DFT results

GGA-PBEsol run on B2 ZrCu, under biaxial strain of +2% in the (111) plane, other dimensions fixed finished: ⟨dNN⟩ = 2.793 angstrom, shortest Cu–neighbor distance in the first coordination shell = 2.793 angstrom, maximum first-shell bond length around copper = 2.843 angstrom
GGA-PBE run on RuTiSr₂O₆ [No. 87], under biaxial strain of +2.4% in the (001) plane, other dimensions fixed finished: ⟨dNN⟩ = 2.146 angstrom, shortest Ti–neighbor distance in the first coordination shell = 1.965 angstrom, maximum first-shell bond length around titanium = 2.013 angstrom
LDA run on GaAgSSe, nanosheet finished: ⟨dNN⟩ = 2.410 angstrom, thickness d from the bottommost to the topmost atom = 4.685 angstrom, cell length a = 3.701 angstrom, ⟨dNN⟩ (Ag site, 4-fold coordination) = 2.452 angstrom
GGA-PBEsol run on ordered Si₀.₅Sn₀.₅ [No. 51], under biaxial strain of -3.6% in the (100) plane, other dimensions fixed finished: ⟨dNN⟩ = 2.450 angstrom, shortest Si–neighbor distance in the first coordination shell = 2.380 angstrom, maximum first-shell bond length around silicon = 2.520 angstrom
GGA-PBE run on FeCo₃ [No. 164], in the unit cell of Co₃Al finished: ⟨dNN⟩ = 2.486 angstrom, ⟨dNN⟩ (Fe site, 12-fold coordination) = 2.546 angstrom
GGA-PBEsol run on tetragonal tungstia [No. 130], ε = +3% along [110], all other strain components zero finished: ⟨dNN⟩ = 1.840 angstrom, shortest O–neighbor distance in the first coordination shell = 1.773 angstrom, maximum first-shell bond length around oxygen = 1.935 angstrom
GGA-PBEsol run on lead metastannate (PbSnO₃) [No. 221], in the unit cell of PbTiO₃ finished: ⟨dNN⟩ = 2.123 angstrom, ⟨dNN⟩ (Sn site, 6-fold coordination) = 1.961 angstrom
GGA-PBE run on AlCuAg₂ [No. 156], in the unit cell of Ag₂CuSn finished: ⟨dNN⟩ = 2.735 angstrom, ⟨dNN⟩ (Al site, 12-fold coordination) = 2.923 angstrom
GGA-PBE run on Ta2Mo4CN5 [P3m1], +2% biaxial strain in the (0001) plane, other dimensions held finished: ⟨dNN⟩ = 2.214 angstrom, shortest Ta–neighbor distance in the first coordination shell = 2.229 angstrom, maximum first-shell bond length around tantalum = 2.264 angstrom
GGA-PBEsol run on ordered MgGe₀.₅Si₀.₅N₂ [No. 4], under biaxial strain of +1% in the (010) plane, other dimensions fixed finished: ⟨dNN⟩ = 1.864 angstrom, shortest Si–neighbor distance in the first coordination shell = 1.754 angstrom, maximum first-shell bond length around silicon = 1.778 angstrom
GGA-PBEsol run on Sn₆CuPd₅ [No. 164], in the unit cell of Au₅CuSn₆ finished: ⟨dNN⟩ = 2.754 angstrom, ⟨dNN⟩ (Pd site, 8-fold coordination) = 2.807 angstrom
PBE+D3(BJ) run on ordered W₀.₅Mo₀.₅SSe [No. 187], ε = +2% along [11̄00], all other strain components zero finished: ⟨dNN⟩ = 2.469 angstrom, shortest S–neighbor distance in the first coordination shell = 2.423 angstrom, maximum first-shell bond length around sulfur = 2.437 angstrom